Simulation summary

PtGaTaO6 (P42nm) | r2SCAN meta-GGA | quadrupole coupling size (Ta) 1107 MHz | highest NQR line (Ta) 225 MHz
TlAgO2 (R-3m) | r2SCAN meta-GGA | quadrupole coupling size (O) 1.07 MHz | highest NQR line (O) 0.320 MHz
NbMoAl6 (P4/mmm) | r2SCAN meta-GGA | quadrupole coupling size (Mo) 4.32 MHz | highest NQR line (Mo) 1.18 MHz
ZnTiAs2O6 (Pm) | r2SCAN meta-GGA | quadrupole coupling size (Ti) 33.7 MHz | highest NQR line (Ti) 6.99 MHz
Li3BiS3 (R-3) | r2SCAN meta-GGA | quadrupole coupling size (Bi) 22.4 MHz | highest NQR line (Bi) 3.73 MHz | field gradient Vzz (S) -5.88 ×10²¹ V/m² | field gradient's asymmetry (S) 0.61 | quadrupole coupling size (S) 9.86 MHz | highest NQR line (S) 5.22 MHz
CsK2BS3 (Pmmn) | r²SCAN+rVV10 | quadrupole coupling size (K) 2.88 MHz | highest NQR line (K) 1.46 MHz | field gradient Vzz (B) 2.38 ×10²¹ V/m² | field gradient's asymmetry (B) 0.08 | quadrupole coupling size (B) 2.34 MHz | highest NQR line (B) 1.17 MHz
K3Na3CoBr8 (R-3m) | r²SCAN+U+rVV10 | quadrupole coupling size (Na) 0.868 MHz | highest NQR line (Na) 0.446 MHz | field gradient Vzz (Co) 7.21 ×10²¹ V/m² | field gradient's asymmetry (Co) 0.00 | quadrupole coupling size (Co) 73.2 MHz | highest NQR line (Co) 15.7 MHz
LaPtAl (Pbcm) | r2SCAN meta-GGA | quadrupole coupling size (Al) 8.23 MHz | highest NQR line (Al) 2.47 MHz
Ru2GaSn (P4/mmm) | r2SCAN meta-GGA | quadrupole coupling size (Ga) 3.44 MHz | highest NQR line (Ga) 1.72 MHz | field gradient Vzz (Sn) 1.68 ×10²¹ V/m² | field gradient's asymmetry (Sn) 0.00
CrTa2S6 (C2/m) | r²SCAN+rVV10 | quadrupole coupling size (Ta) 1067 MHz | highest NQR line (Ta) 220 MHz
Li2PaNpO6 (R-3) | r2SCAN meta-GGA | quadrupole coupling size (O) 0.974 MHz | highest NQR line (O) 0.291 MHz
ZrCuGaAl (Pmmm) | r2SCAN meta-GGA | quadrupole coupling size (Cu) 16.4 MHz | highest NQR line (Cu) 8.36 MHz | field gradient Vzz (Ga) 8.67 ×10²¹ V/m² | field gradient's asymmetry (Ga) 0.10 | quadrupole coupling size (Ga) 35.8 MHz | highest NQR line (Ga) 18.0 MHz